Computed values

1. monoclinic hafnium oxide, Ta(Hf)–La(Hf) pair, charge +1, spin 1/2, about C1 symmetry, nucleus: Hf with 7 O at 2.02 to 2.49 Å, 2.04 Å from the atom with the most spin: HSE06 (remark: the isotropic part lacks core polarization) ¹⁷⁷Hf A-tensor eigenvalue of smallest magnitude -20.6 MHz, ¹⁷⁷Hf principal hyperfine coupling constant (middle by magnitude) -21.5 MHz, ¹⁷⁷Hf A-tensor eigenvalue of largest magnitude -23.9 MHz